{"formula": "polar orthorhombic (Pca21) HfO2 with Ag on 6.25% of the cation sites and compensating vacancies on 4.69% of the O sites", "case": "stress-free, one quasi-random Hf30Ag2O61 cell", "xc": "r2SCAN+rVV10", "ρ [g/cm^3]": 10.197, "effective phonon frequency of the polar modes [cm⁻¹]": 287}
{"formula": "bulk Si (Fd-3m) containing S_Si defects at a site fraction of 0.781% (3.9×10²⁰ cm⁻³)", "case": "periodic array of neutral dopants, at the undoped r2SCAN lattice, no spin-orbit coupling", "xc": "TASK on r2SCAN geometries", "remark": "not checked against measurements; its carriers are neither clearly free nor bound; the conduction band edge is ill-defined", "energy of the lowest split conduction-band-edge level in the doped crystal relative to the undoped edge [eV]": -0.224, "Bloch spectral weight of the lowest-lying level of the split CB edge [%]": 45, "energy shift on doping of the second-lowest component of the split conduction band minimum [eV]": 0.027, "Bloch spectral weight of the next-to-lowest level of the split CB edge [%]": 26, "doping-induced shift of the third-lowest sublevel of the split conduction band edge [eV]": 0.208, "w3 of the split conduction band minimum [%]": 27}
{"formula": "layered hexagonal Zn₀.₆₇Mg₀.₃₃O alloyed with Be (4.17% of the cation sublattice), flat layers imposed", "case": "stress-free, one quasi-random Zn30Mg16Be2O48 cell", "xc": "DFT (LDA)", "remark": "not checked against measurements", "unit-cell parameter a [Å]": 3.372, "unit-cell dimension along the c axis [Å]": 4.321}
{"formula": "the gas-phase reaction CoMe(CO)4 → CoMe(CO)3 + CO", "xc": "a collision-limit estimate on r2SCAN-D4//PBE0-D3(BJ)", "remark": "not checked against measurements; a ground state's spin is unsure", "log10 k∞ (s⁻¹), upper bound, 200 °C": 1.5}
{"formula": "rutile SnO₂", "case": "complex formed by O-site N and Sn-site In, charge +3, spin 1/2, about C1 symmetry, nucleus: O with 1 N at 1.34 Å and 2 Sn at 2.16 to 2.35 Å, 1.34 Å from the atom with the most spin", "xc": "r2SCAN on HSE06 geometries", "remark": "in a test radical the isotropic part was over 25% off the all-electron value", "¹⁷O isotropic hyperfine coupling constant [MHz]": -34.9, "uniaxial hyperfine constant b of the oxygen-17 nucleus (A∥ = a + 2b) [MHz]": -36.3}
{"formula": "intermediate of the gas-phase protolysis Si(CH3)3(N(CH3)2) + HBr → SiBr(CH3)3 + HN(CH3)2", "case": "singlet, whose only reacting bonds are the old Si-N and the new H-N", "xc": "ωB97X-D3(BJ)", "Si-N internuclear distance for the bond broken in going from reactants to products [Å]": 1.84, "Mayer bond order of the reaction's scissile Si–N bond": 0.81, "H-Br internuclear distance for the bond broken in going from reactants to products [Å]": 1.93, "Mayer bond order of the reaction's scissile H–Br bond": 0.52, "separation of the silicon and bromine atoms between which the reaction forms a bond [Å]": 3.84, "Si-Br Mayer bond order (bond formed by the reaction)": 0.04}
{"formula": "α-Al₂O₃(0001), initially bare, with O replaced by 2 Cl at 5.1 per nm²", "case": "recoil ejection of AlCl from the surface, kick along the outward normal to the group fragment of 1 Al and 1 Cl as a whole with ligands that it shared with its neighbours, which has 2 Al-O, 2 Al-Cl and 1 Cl-Al bonds to the surface and whose Al lies 4.32 Å below the highest atom, 1.37 nm² cell at 0 K", "xc": "DFT (r2SCAN)", "pre-recoil average Bader net charge of the aluminum atoms bonded to it [e]": 2.47, "pre-recoil average Bader net charge of the chlorine atoms bonded to it [e]": -0.81, "pre-recoil average Bader net charge of the oxygen atoms bonded to it [e]": -1.67}
{"formula": "HfO2", "sg": "Pca21", "case": "Lu on Hf's site, charge 0, spin 1/2, about C1 symmetry, nucleus: O with 3 Hf at 2.05 to 2.15 Å, 2.72 Å from the atom with the most spin", "xc": "r2SCAN on HSE06 geometries", "remark": "a lower, rearranged state exists; the defect's images may have set the spin's place; the electron may be partly the host's own; in a test radical the isotropic part was over 25% off the all-electron value", "¹⁷O isotropic hyperfine coupling constant [MHz]": -7.56, "uniaxial hyperfine constant b of the oxygen-17 nucleus (A∥ = a + 2b) [MHz]": -8.24}
{"formula": "tetragonal (P42/nmc) Hf0.5Zr0.5O2 with Ga on 6.25% of the cation sites and P on 6.25% of the cation sites", "case": "stress-free, one quasi-random Hf14Zr14Ga2P2O64 cell", "xc": "DFT (LDA)", "remark": "not checked against measurements; the tetragonal cell is distorted, and is tetragonal only on average", "mean electronic dielectric constant": 5.13}
{"formula": "SiO₂ on Si₀.₇₅Ge₀.₂₅(110) coherently strained to Si", "case": "Si dangling bond (backed by three Si, a centre of the Pb family) near the interface, 0.7 Å into the Si0.75Ge0.25 from interface 2, total charge -1, reaction: Si-H → H in one of that atom's back bonds", "xc": "HISS", "remark": "one path at one site in one model; the end is hardly a minimum; a carrier stays in the bands, so the reacting atoms have another charge; the same calculation in HSE06 missed its lab check", "activation energy of the reverse reaction [eV]": 0.01, "energy difference between final and initial states, E_f − Ei [eV]": 2.14}
{"formula": "SiH(CH₃)₃(a) → Si(CH₃)₃(a) + H(a) on the Ru(0001) surface with a preadsorbed chlorine density of 5.9 atoms/nm²", "case": "1.02 nm² cell", "xc": "rev-vdW-DF2", "remark": "this method missed its lab check on clean surfaces' barriers; any barrier to entering the layer is left out", "ETS relative to the gas-phase reactant [eV]": -0.46}
{"formula": "Zn substituting for Al at the Σ5 (310)[001] symmetric tilt grain boundary in L12 Al₃Sc", "case": "0.95 solute atoms per nm²", "xc": "RPBE", "remark": "not checked against measurements", "segregation energy relative to the equivalent site in bulk Al₃Sc (negative if bound), most stable site [eV]": -0.20}
{"formula": "gaseous TaF5(NH3)", "case": "name: amminepentafluorotantalum", "xc": "G0W0@ωB97X-D3(BJ)//ωB97X-D3(BJ)", "remark": "not checked against measurements", "binding energy of occupied level 7 counted down from the HOMO, degenerate levels counted once [eV]": 16.7, "binding energy of occupied level 8 counted down from the HOMO, degenerate levels counted once [eV]": 17.0, "binding energy of occupied level 9 counted down from the HOMO, degenerate levels counted once [eV]": 17.3, "binding energy of occupied level 10 counted down from the HOMO, degenerate levels counted once [eV]": 19.2, "binding energy of occupied level 11 counted down from the HOMO, degenerate levels counted once [eV]": 30.2, "binding energy of occupied level 12 counted down from the HOMO, degenerate levels counted once [eV]": 35.9}
{"formula": "aqueous reaction with reactants H₂O and AlCl₂(NH₂)(H₂O) and products NH₃ and AlCl₂(OH)(H₂O)", "case": "undissociated molecules at 1 mol/L in pure water, no explicit solvent", "xc": "DLPNO-CCSD(T)/CBS//B3LYP-D4 plus ωB97M-V/SMD solvation", "remark": "checked against only a few measurements", "free energy of reaction ΔGr (T = 25 °C) [kJ/mol]": 33.0}
{"formula": "AlI₃ on Al/Rh-terminated RhAl(110) with 3.0 preadsorbed CH₂CHCH₂ per nm²", "case": "1.01 nm² cell", "xc": "RPBE//rev-vdW-DF2", "remark": "the same calculation in rev-vdW-DF2 missed its lab check on clean surfaces; an adsorbed state may be short-lived; it may split as it lands", "E_ads − E_ads(clean surface), positive if weaker [eV]": 1.20}
{"formula": "atomic H adsorbed on Al/Ni-terminated NiAl(110) precovered with 1.2 iPr-dad per nm²", "case": "1.64 nm² cell, iPr-dad: 1,4-diisopropyl-1,4-diazabutadiene", "xc": "r2SCAN+rVV10//rev-vdW-DF2", "remark": "the same calculation in rev-vdW-DF2 missed its lab check on clean surfaces; the clean surface's cell may differ in width", "E_ads − E_ads(clean surface), positive if weaker [eV]": 0.01}